Calculated properties

Q: What does r2SCAN give for CaLaAl2Si2 (P-3m1)?
A: The electronic density of states near the Fermi level (within about 0.2 eV) is 0.400 states/eV per atom, the direction-averaged Drude plasma frequency is 3.414 eV, the unscreened plasma energy in the basal plane is 3.594 eV, the intraband plasma frequency ω$_{p}$ (E ∥ c) is 3.023 eV, the ρ × λ (directional average) is 21.90 10⁻¹⁶ Ω m² and the in-plane ρλ product is 19.15 10⁻¹⁶ Ω m².

Task: estimate the PBEsol result for Mo$_{5}$Ti$_{2}$Nb (I4/mmm).
Answer: electronic density of states near the Fermi level (within about 0.2 eV) 1.009 states/eV per atom, shear modulus (VRH average) 59.89 GPa, Young's modulus (Voigt–Reuss–Hill average) 164.9 GPa, C$_{11}$ 352.1 GPa, C$_{12}$ 155.9 GPa and C$_{13}$ 159.3 GPa

Q: What does r2SCAN+SOC give for KAgPCl6 (C2)?
A: The electronic density of states near the Fermi level (within about 0.2 eV) is 0.338 states/eV per atom.

Task: estimate the LDA result for MgPd2Zn (P4/mmm).
Answer: electronic density of states near the Fermi level (within about 0.2 eV) 0.223 states/eV per atom and Fermi-surface average of v$_{F}$ 10.49 10⁵ m/s

Task: estimate the LAK result for Al$_{3}$PdLa$_{3}$Si$_{2}$ (P-62m).
Answer: electronic density of states near the Fermi level (within about 0.2 eV) 0.489 states/eV per atom

Task: estimate the optB88-vdW result for Ag$_{2}$GeSSe$_{2}$ (Imm2).
Answer: electronic density of states near the Fermi level (within about 0.2 eV) 0.197 states/eV per atom

Task: estimate the HISS+SOC result for Sn$_{3}$NiBa (I4mm).
Answer: electronic density of states near the Fermi level (within about 0.2 eV) 0.292 states/eV per atom

Task: estimate the HISS result for NiCo$_{4}$Sc$_{5}$ (P4/mmm) (+1.6% uniaxial deformation along [100]).
Answer: electronic density of states near the Fermi level (within about 0.2 eV) 0.315 states/eV per atom, spin polarisation near the Fermi level 18.42 %, max. atomic spin moment m$_{s}$ 1.581 μB, ΔE vs. the undeformed cell 2.109 meV atom⁻¹ and uniaxial stress σ (positive in tension) 2.419 GPa

Task: estimate the optB88-vdW result for Nb$_{3}$B$_{2}$ (P4/mbm).
Answer: electronic density of states near the Fermi level (within about 0.2 eV) 0.289 states/eV per atom

Q: What does TM give for Bi2O2Te (I4/mmm) (+2% uniaxial strain along [001])?
A: The electronic density of states near the Fermi level (within about 0.2 eV) is 0.051 states/eV per atom, the ΔE vs. the undeformed cell is 1.747 meV atom⁻¹ and the uniaxial stress σ (positive in tension) is 1.583 GPa.

Task: estimate the v2-sregTM result for PbGe$_{3}$ (I-42d) (fixed SnGe$_{3}$ cell).
Answer: electronic density of states near the Fermi level (within about 0.2 eV) 0.039 states/eV per atom

Q: What does optB88-vdW give for ZrAl$_{2}$N$_{2}$ (R-3m) (fixed Sc$_{2}$ZrN$_{2}$ cell)?
A: The electronic density of states near the Fermi level (within about 0.2 eV) is 0.236 states/eV per atom.